Calculated properties

vdW-DF-cx run on BaGe2Br6 (space group R3, No. 146) finished: crystal density = 4.09 g/cm^3, energy above the lowest-energy combination of other phases = 79 meV/atom
r²SCAN run on sodium thallide (space group P6_3/mmc, No. 194) finished: crystal density = 6.38 g/cm^3, energy above the lowest-energy combination of other phases = 47 meV/atom, cohesion energy = 1.70 eV/atom, DOS at E_F = 0.17 per eV per atom
r²SCAN+D4 run on zinc phosphorus triselenide (space group R-3, No. 148) finished: crystal density = 4.83 g/cm^3, energy above the lowest-energy combination of other phases = -9 meV/atom
r²SCAN+rVV10 run on RhTeCl (space group P-3m1, No. 164) finished: crystal density = 6.32 g/cm^3, energy above the lowest-energy combination of other phases = 17 meV/atom, cohesion energy = 3.90 eV/atom
r²SCAN+U run on RuNiLaNaO6 (space group Pc, No. 7) finished: crystal density = 5.99 g/cm^3, DOS at E_F = 0.39 per eV per atom
r²SCAN+U run on TiKF4 (space group P2_1/m, No. 11) finished: crystal density = 2.91 g/cm^3, energy above the lowest-energy combination of other phases = -20 meV/atom
r²SCAN+rVV10 run on Si9O20H4 (space group I-4, No. 82) finished: crystal density = 2.13 g/cm^3, energy above the lowest-energy combination of other phases = 35 meV/atom, cohesion energy = 5.98 eV/atom
r²SCAN run on FeBeN2 (space group I-42d, No. 122) finished: crystal density = 4.36 g/cm^3, cohesion energy = 4.87 eV/atom, DOS at E_F = 0.45 per eV per atom